Formula; Space group; System; Theory; Mass density [g/cm3]; Average nearest-neighbor distance ⟨dNN⟩ [Å]; Shortest Ba nearest-neighbour distance [Å]; Largest Ba–ligand distance in the first coordination shell [Å]; (001) out-of-plane strain [%]; experimental value
rock salt BaTe; Fm3̄m; (001)-plane biaxial strain: +2%; GGA-PBEsol; 5.065; 3.459; 3.459; 3.543; -0.440; unstrained BaTe (Fm-3m): density 5.13 g/cm³ (298 K)